Simulation summary

14H-SiC (space group #156) ((0001) plane strained biaxially by +2%) was studied in Tersoff (force field), where its elastic strain energy equals 14.60 meV/atom and its ⟨σ_∥⟩ (tension positive) equals 11.19 GPa.

CoNi3B4 (space group #6) was studied in DFT (PBEsol), where its N(E) within ~0.2 eV of E_F equals 0.529 states/eV per atom.

Cd3SSeTe (space group #44) was studied in optB88-vdW (remark: doubtful: it includes the strain energy of another functional's geometry), where its formation energy from the elements equals -0.57 eV/atom.

FeMo2 (space group #69) was studied in DFT (r2SCAN), where its magnetic moment per atom equals 0.77 μ_B/atom.

Within PW91, HgSnSeTe (space group #25) (uniaxial strain ∥ [001]: -3%, transverse dimensions constant) is found to have a theoretical E_gap of 0.00 eV.

When unstrained GaAs0.5Sb0.5 (alloy, F-43m) is measured, the band gap is 0.81 eV. CuPt-ordered Ga2AsSb (cell parameters taken from Al2AsSb) was studied in WC, where its theoretical E_gap equals 0.00 eV.

Sn2Ni2CuAg3 (space group #6) was studied in DFT (PBEsol), where its min. Cu–1NN distance equals 2.629 angstrom and its distance from Cu to its farthest first-shell neighbor equals 3.018 angstrom.

Within DFT (PBEsol), Ti2LaKO6 (space group #25) (+3.6% shear deformation between [001] and [010]) is found to have a CBM effective mass of 0.60 m₀.

Within GFN1-xTB (tight binding), Al2PAs (space group C2) is found to have a Hill shear modulus of 33.18 GPa, a polycrystalline Young's modulus (Hill) of 85.81 GPa, a ν (Hill average) of 0.293, an empirically predicted hardness H_V of 5.010 GPa, a polycrystalline P-wave velocity of 6.056 km s⁻¹ and a polycrystalline transverse sound velocity of 3.276 km s⁻¹.

Within DFT (PBE), cubic CsHgCl3 (space group Pm-3m) (-1.5% uniaxial strain along [110]) is found to have a crystallographic density D_x of 4.654 g cm⁻³, a mean nearest-neighbor separation of 2.908 angstrom, a min. Hg–1NN distance of 2.689 angstrom, a distance from Hg to its farthest first-shell neighbor of 2.714 angstrom and an average strain perpendicular to the loading direction of 0.564 %.

As measured, InN (F-43m) has a band gap of 0.61 eV (zincblende, direct). Within HSE03, cubic InN is found to have a theoretical minimum direct energy gap of 0.234 eV.

A 2D sheet of WTe2 (in-plane uniaxial ε = +3%, ⊥ shortest lattice translation) was studied in DFT (PBEsol), where its lateral strain ε_lat (in-plane) equals -1.539 %.